{"formula": "monolayer of MoS2, then modified (S replaced by F: 2.9 per nm²)", "case": "recoil ejection of MoF from the surface, kick along the outward normal to the group MoF as a whole with ligands that it shared with its neighbours, which has 3 Mo-S, 2 Mo-F and 1 F-Mo bonds to the surface and whose Mo lies 1.51 Å below the highest atom, 1.40 nm² cell at 0 K", "xc": "r2SCAN+rVV10 on r2SCAN geometries", "remark": "not checked against measurements", "energy required to fully detach neutral MoF without re-optimisation of either fragment [eV]": 8.69}
{"formula": "initially bare Ru(0001), then modified (added O: 5.3 per nm²)", "case": "recoil ejection of O from the surface, kick along the outward normal to the O atom, which has 3 O-Ru bonds to the surface and is outermost, 0.76 nm² cell at 0 K", "xc": "RPBE on r2SCAN geometries", "remark": "the same calculation in r2SCAN missed its lab check on differences between elements' cohesive energies", "neutral O removal energy at frozen geometry [eV]": 4.96}
{"formula": "isolated h-BN monolayer", "case": "recoil ejection of N from the surface, kick 50° from the outward normal at a random open azimuth to the N atom, which has 3 N-B bonds to the surface and is outermost, 4.06 nm² cell at 0 K", "xc": "RPBE on r2SCAN geometries", "remark": "not checked against measurements", "neutral N removal energy at frozen geometry [eV]": 12.57}
{"formula": "TiN(100), initially bare, with N swapped for 2 O at 5.6 nm⁻²", "case": "recoil ejection of TiO from the surface, kick along the outward normal to the group TiO as a whole with ligands that it shared with its neighbours, which has 1 Ti-N, 3 Ti-O and 1 O-Ti bonds to the surface and whose Ti is outermost, 0.71 nm² cell at 0 K", "xc": "RPBE on r2SCAN geometries", "remark": "not checked against measurements", "energy required to fully detach neutral TiO without re-optimisation of either fragment [eV]": 10.95}
{"formula": "hydroxylated m-HfO₂(1̄11) (terminal OH: 2.3 nm⁻², bridging OH: 2.3 nm⁻²) with 3.1 nm⁻² F replacing OH", "case": "recoil ejection of HfF2 from the surface, kick along the outward normal to the group HfF2 as a whole with ligands that it shared with its neighbours, which has 5 Hf-O and 1 F-Hf bonds to the surface and whose Hf lies 1.85 Å below the highest atom, 1.31 nm² cell at 0 K", "xc": "r2SCAN+rVV10 on r2SCAN geometries", "remark": "not checked against measurements", "energy required to fully detach neutral HfF₂ without re-optimisation of either fragment [eV]": 18.27}
{"formula": "clean Cu(111) surface after addition of 13.7 O/nm²", "case": "recoil ejection of Cu from the surface, kick along the outward normal to the Cu atom, which has 4 Cu-Cu and 2 Cu-O bonds to the surface and lies 0.93 Å below the highest atom, 0.66 nm² cell at 0 K", "xc": "RPBE on r2SCAN geometries", "remark": "the same calculation in r2SCAN missed its lab check on differences between elements' cohesive energies; may be of another electronic state than r2SCAN's", "neutral Cu removal energy at frozen geometry [eV]": 3.67}
{"formula": "bare (101̄0) surface of wurtzite ZnO", "case": "recoil ejection of O from the surface, kick 25° from the outward normal at a random open azimuth to the O atom, which has 3 O-Zn bonds to the surface and is outermost, 1.34 nm² cell at 0 K", "xc": "HSE06 on r2SCAN geometries", "remark": "not checked against measurements", "neutral O removal energy at frozen geometry [eV]": 6.00}
{"formula": "H-covered Si(110) (one H on each first-layer Si) after incorporating 0.8 HCl units per nm² of surface", "case": "recoil ejection of SiCl from the surface, kick along the outward normal to the group SiCl as a whole, which has 3 Si-Si bonds to the surface and whose Si lies 2.59 Å below the highest atom, 1.25 nm² cell at 0 K", "xc": "r2SCAN meta-GGA", "remark": "this method missed its lab check on differences between elements' cohesive energies", "energy required to fully detach neutral SiCl without re-optimisation of either fragment [eV]": 6.64}
{"formula": "OH-terminated a-SiO₂, reconstructed, then dosed with HCl at 4.1 nm⁻²", "case": "recoil ejection of SiCl2 from the surface, kick along the outward normal to the group SiCl2 as a whole, which has 2 Si-O bonds to the surface and whose Si lies 2.29 Å below the highest atom, 1.45 nm² cell at 0 K", "xc": "RPBE on r2SCAN geometries", "remark": "not checked against measurements; a learned potential made the glass", "energy required to fully detach neutral SiCl₂ without re-optimisation of either fragment [eV]": 9.07}
{"formula": "amorphous InGaZnO₄ (bare surface)", "case": "recoil ejection of Ga from the surface, kick along the outward normal to the Ga atom, which has 4 Ga-O bonds to the surface and lies 1.28 Å below the highest atom, 1.16 nm² cell at 0 K", "xc": "r2SCAN meta-GGA", "remark": "not checked against measurements; a learned potential made the glass", "neutral Ga removal energy at frozen geometry [eV]": 11.96}
{"formula": "fluorinated bixbyite Y₂O₃(111) (3.1 bridging F nm⁻²)", "case": "recoil ejection of O from the surface, kick along the outward normal to the O atom, which has 4 O-Y bonds to the surface and lies 1.78 Å below the highest atom, 1.94 nm² cell at 0 K", "xc": "r2SCAN meta-GGA", "remark": "not checked against measurements", "neutral O removal energy at frozen geometry [eV]": 9.85}
{"formula": "initially bare W(110), then modified (added H: 7.1 per nm²)", "case": "recoil ejection of H from the surface, kick along the outward normal to the H atom, which has 3 H-W bonds to the surface and is outermost, 0.85 nm² cell at 0 K", "xc": "r2SCAN meta-GGA", "remark": "this method missed its lab check on differences between elements' cohesive energies", "neutral H removal energy at frozen geometry [eV]": 3.14}
{"formula": "pristine (110) facet of InAs", "case": "recoil ejection of As from the surface, kick along the outward normal to the As atom, which has 3 As-In bonds to the surface and is outermost, 1.57 nm² cell at 0 K", "xc": "PBEsol on r2SCAN geometries", "remark": "not checked against measurements", "neutral As removal energy at frozen geometry [eV]": 5.25}
{"formula": "clean Al(110) surface after addition of 6.7 O/nm²", "case": "recoil ejection of O from the surface, kick along the outward normal to the O atom, which has 2 O-Al bonds to the surface and is outermost, 0.90 nm² cell at 0 K", "xc": "RPBE on r2SCAN geometries", "remark": "the same calculation in r2SCAN missed its lab check on differences between elements' cohesive energies", "neutral O removal energy at frozen geometry [eV]": 8.14}
{"formula": "F-covered AlN(0001), θ = 0.75 per top Al atom", "case": "recoil ejection of AlF from the surface, kick along the outward normal to the group AlF as a whole with ligands that it shared with its neighbours, which has 3 Al-N and 1 F-Al bonds to the surface and whose Al lies 1.81 Å below the highest atom, 1.00 nm² cell at 0 K", "xc": "r2SCAN meta-GGA", "remark": "not checked against measurements", "energy required to fully detach neutral AlF without re-optimisation of either fragment [eV]": 10.10}
{"formula": "clean (111)-oriented platinum surface", "case": "recoil ejection of Pt from the surface, kick 25° from the outward normal at a random open azimuth to the Pt atom, which has 9 Pt-Pt bonds to the surface and is outermost, 0.80 nm² cell at 0 K", "xc": "PBEsol on r2SCAN geometries", "remark": "the same calculation in r2SCAN missed its lab check on differences between elements' cohesive energies", "neutral Pt removal energy at frozen geometry [eV]": 7.94}